Calculated properties

DFT-r2SCAN run on β-plumbous fluoride finished: calculated direct band gap = 4.999 eV; vs observed: band gap 5.0 eV (CaF2 type, approximate)
DFT-PBEsol run on YGa2 (space group P6/mmm), Li substituting for Ga, 1 in 16 (remark: doubtful) finished: ΔE_sub = 0.6 eV